Crystal  Symmetry  System  Functional  Result  experiment
ZrO₂  Fm3̄m, #225  on the lattice of CeO2  revPBE  computed energy band gap 2.7 eV  unstrained ZrO2 (cubic fluorite, Fm-3m): band gap 5.8 eV (indirect)
Hf3TiN4  Pm-3m  on the lattice of Hf3ZrN4  TPSS  density of states N(E) averaged over approximately EF ± 0.2 eV 0.404 states/eV per atom  -
B2 YZn  Pm-3m  at 4 GPa  PBE+SOC  density of states N(E) averaged over approximately EF ± 0.2 eV 1.131 states/eV per atom; average Fermi velocity 2.907 10⁵ m/s  -
GeBi2Te4  -  sheet  GGA-PBEsol  lattice parameter along the a axis 4.264 angstrom; nearest-neighbor distance averaged over all atoms 3.001 angstrom; vertical height h between the lowest and highest atoms 11.13 angstrom  -